r2SCAN+rVV10 run on CoNaRb₂F₆ (space group Fm-3m, #225) finished: total magnetic moment per atom = 0.00 μB/atom
r2SCAN+D4 run on lanthanum trihydroxide (La(OH)₃) (space group P1, #1) finished: density = 4.37 g cm⁻³, formation energy with respect to competing phases = 83 meV atom⁻¹; vs expt.: La(OH)3 (hexagonal, P63/m): density 4.45 g/cm³
PBE run on KB5C (space group P4mm) finished: ΔHf = -0.14 eV per atom
r2SCAN+U run on cupric chromate (CuCrO₄) (space group Cmcm, #63), metal: Li finished: lower limit of the electrochemical stability window vs. Li = 3.89 V, Li capacity of the first reduction step = 149 mAh/g
r2SCAN run on Ca₅Pd₉B₂Bi₂ (space group P-6m2, #187) finished: density = 7.86 g cm⁻³, formation energy with respect to competing phases = 69 meV atom⁻¹, cohesive energy = 4.25 eV per atom, N(EF) = 0.08 per eV per atom
r2SCAN+U+rVV10 run on MoFeCl₆ (space group P-31c, #163) (remark: the magnetic order is undecided) finished: site magnetic moment (max.) = 4.04 μ_B, saturation magnetization = 0.00 T, energy change from FM to the most stable non-FM ordering = -42 meV per magnetic atom
r2SCAN run on Al₃Pd₄Si (space group R3, #146) finished: rigidity modulus = 74 GPa, Young's modulus (Y) = 194 GPa
r2SCAN+U run on trivanadium pentoxide (V₃O₅) (space group Cc, #9) finished: density = 4.69 g cm⁻³, formation energy with respect to competing phases = -10 meV atom⁻¹; vs expt.: V3O5 (P2/c): density 4.73 g/cm³
r2SCAN+rVV10 run on rubidium manganese tribromide (RbMnBr₃) (space group P6₃/mmc, #194) finished: site magnetic moment (max.) = 4.45 μ_B, saturation magnetization = 0.00 T, energy change from FM to the most stable non-FM ordering = -42 meV per magnetic atom; vs expt.: ordered moment 3.6 μB (CsNiCl3 type, for Mn, extrapolated to 0 K, neutron diffraction)
r2SCAN+D4 run on CuTeSeCl (space group P2₁/c, #14) finished: ΔHf = -0.39 eV per atom
r2SCAN run on LaMoN3 (space group R-3c), no spin finished: bulk modulus K = 225 GPa
r2SCAN run on AlLiSeBr₂ (space group Cc, #9) finished: density = 3.30 g cm⁻³, formation energy with respect to competing phases = 23 meV atom⁻¹, cohesive energy = 3.43 eV per atom
r2SCAN run on V2Be3Ge (space group P63/mmc), no spin finished: average volume per atom = 10.5 Å3/atom
r2SCAN run on RhK₂Cs₂O₄ (space group C2/m, #12) finished: calculated band gap Eg = 1.21 eV
HSE06 run on CrO₂·H₂O (space group P1, #1) finished: calculated band gap Eg = 2.34 eV
vdW-DF-cx run on PtSnBr6Cl2 (space group P1) finished: average volume per atom = 29.0 Å3/atom
LAK run on MgSr₂P₂ (space group Cmc2₁, #36) finished: density = 3.19 g cm⁻³, formation energy with respect to competing phases = -13 meV atom⁻¹
PBE run on U₂Na₃Sb₄ (space group P6₃/mcm, #193) finished: ΔHf = -0.12 eV per atom
r2SCAN run on stannite copper iron tin sulphide finished: density = 4.53 g cm⁻³, formation energy with respect to competing phases = 21 meV atom⁻¹, cohesive energy = 3.92 eV per atom; vs expt.: density 4.4 g/cm³ (stannite, average for mineral)
LDA run on GaLu₃O₆ (space group Cmc2₁, #36) finished: total magnetic moment per atom = 0.00 μB/atom
r2SCAN run on AgBF₅ (space group C2/c, #15) finished: ΔHf = -2.31 eV per atom
r2SCAN run on Cd₂La (space group P6/mmm, #191) finished: density = 7.50 g cm⁻³, formation energy with respect to competing phases = -52 meV atom⁻¹, cohesive energy = 2.44 eV per atom, N(EF) = 0.75 per eV per atom
r2SCAN+rVV10 run on phosphoric anhydride (P₂O₅) (space group C2, #5) finished: calculated band gap Eg = 5.86 eV; vs expt.: P2O5 (amorphous): optical gap 8.6 eV (UV absorption edge)
r2SCAN run on SnMgK₂ (space group Cmcm, #63) finished: total magnetic moment per atom = 0.00 μB/atom
PBE0 run on HgCr2O4 (space group Fd-3m) finished: calculated band gap Eg = 3.18 eV
r2SCAN+rVV10 run on Rh₂CsSb₂ (space group I4/mmm, #139) finished: ΔHf = -0.57 eV per atom
r2SCAN+U run on V₃Fe₂O₈ (space group Cmc2₁, #36) finished: density = 4.70 g cm⁻³, formation energy with respect to competing phases = 32 meV atom⁻¹
r2SCAN run on TiCoBe2 (space group R-3m) finished: calculated band gap Eg = 0.00 eV
PBEsol run on AlEuCaO₄ (space group I4mm, #107) finished: PBEsol Eg of the non-f bands at the Hubbard-I valence = 3.3 eV
r2SCAN run on B2 CdSc (space group Pm-3m, #221), (211) surface plane finished: work function Φ = 3.58 eV
PBE run on B2 AgGd finished: site magnetic moment (max.) = 7.04 μ_B, saturation magnetization = 0.00 T, magnitude of the spin polarisation of the Fermi-level density of states = 0.0 %, energy change from FM to the most stable non-FM ordering = -23 meV per magnetic atom
r2SCAN run on MnReSm₂B₄ (space group P2₁/m, #11) finished: density = 9.20 g cm⁻³, N(EF) = 0.408 per eV per atom